{"formula": "gaseous GeMe3(NEt2)", "case": "name: (diethylamino)trimethylgermane", "xc": "ωB97X-D3(BJ)", "distance from the germanium centre to a ligand carbon atom [angstrom]": 1.950, "R_Ge–N [angstrom]": 1.843, "C-Ge-C bond angle (min.) [deg]": 109, "largest C–Ge–C bond angle [deg]": 111, "smallest ∠(C–Ge–N) [deg]": 107, "maximum C-Ge-N angle [deg]": 112}
{"formula": "gaseous GeMe3⁺", "case": "singlet, cation of: trimethylgermanium", "xc": "ωB97X-D3(BJ)", "distance from the germanium centre to a ligand carbon atom [angstrom]": 1.906, "C–Ge–C angle [deg]": 120}
{"formula": "gaseous GeMe3F", "xc": "PBE0-D3(BJ)", "Ge-C bond length (central atom to ligand) [angstrom]": 1.936, "Ge-F bond length (central atom to ligand) [angstrom]": 1.757, "IAO partial charge of the central Ge atom [e]": 1.31, "q_Bader(Ge), central atom [e]": 1.86}
{"formula": "gaseous GeEt", "xc": "PBE0-D3(BJ)", "Ge-C bond length (central atom to ligand) [angstrom]": 1.990, "IAO partial charge of the central Ge atom [e]": 0.23, "q_Bader(Ge), central atom [e]": 0.42}